Calculated properties

Compound  Space group  Case  Theory  Remark  Result
Pt3AgZn2  P4/mmm  (1 0 0) surface, top layer half a plane of Pt, then AgZn2  r2SCAN  -  azimuthally averaged tensile surface stress 1.6 N/m
NaNdTiO4  P4/nmm  O vacancy, site 2c at 0.25 0.25 0.91  r2SCAN with HSE06 band edges  The perfect crystal gains by a distortion that a defect or a carrier set off in another calculation, so it is probably unstable at 0 K, and these numbers are for the undistorted form  free-to-bound emission linewidth at 300 K (hole capture in charge state +1) 0.72 eV